* Ti7VSi8 [Pmmm], Hf substituting for Ti (site 5 of 5), 7.14% Hf: r2SCAN-L DOS within ~0.4 eV of E_F 0.631 states/eV per atom
* HfPdAgAl [#216], point defect Ge_Al, 1 in every 8 substituted: r²SCAN DOS within ~0.4 eV of E_F 0.344 states/eV per atom